DFT results

DFT (PBEsol) predicts that hexagonal Ti2AlN (P6_3/mmc) (-0.5% biaxial strain in the (0001) plane) has a density of states N(E) averaged over approximately EF ± 0.2 eV of 0.458 states/eV per atom, an E(ε) − E(0) of 0.740 meV atom⁻¹ and a mean in-plane stress (negative in compression) of -1.763 GPa.

DFT (PBEsol) gives In3BAs3Sb (Pmm2) a density of states N(E) averaged over approximately EF ± 0.2 eV of 0.115 states/eV per atom, a Voigt–Reuss–Hill shear modulus of 23.95 GPa, a Hill-averaged Young's modulus of 63.12 GPa, a Poisson's ratio from the Hill-averaged bulk and shear moduli of 0.318, an empirically predicted hardness HV of 3.617 GPa and an isotropic aggregate VP of 3.929 km/s.

HSE06 hybrid DFT gives YAu2Si2 (I4/mmm) (+4.5% shear strain between [110] and [001]) a density of states N(E) averaged over approximately EF ± 0.2 eV of 0.195 states/eV per atom, an E(ε) − E(0) of 8.362 meV atom⁻¹ and a shearing stress of 3.223 GPa.

HISS predicts that ZnCuAg4 (C2/m) has a density of states N(E) averaged over approximately EF ± 0.2 eV of 0.223 states/eV per atom.

revTPSS predicts that monoclinic IrAgCu2 (P2/m) has a density of states N(E) averaged over approximately EF ± 0.2 eV of 0.717 states/eV per atom and an average vF of 3.818 10⁵ m/s.

TM predicts that Ca2HgNAs (P4/mmm) (on the lattice of Ca2HgNSb) has a density of states N(E) averaged over approximately EF ± 0.2 eV of 0.282 states/eV per atom.

HSE06 hybrid DFT predicts that cubic HfIrCuAl (F-43m) has a density of states N(E) averaged over approximately EF ± 0.2 eV of 0.518 states/eV per atom, an average vF of 4.852 10⁵ m/s, a Voigt–Reuss–Hill shear modulus of 44.35 GPa, a Hill-averaged Young's modulus of 123.1 GPa, an elastic constant C11 of 220.8 GPa and an elastic constant C12 of 163.7 GPa.

rVV10 predicts that GaSb3Se4Te2 (R3m) (+1.6% biaxial strain in the (0001) plane, other dimensions held) has a density of states N(E) averaged over approximately EF ± 0.2 eV of 0.125 states/eV per atom, an E(ε) − E(0) of 4.446 meV atom⁻¹ and a mean in-plane stress (negative in compression) of 1.522 GPa.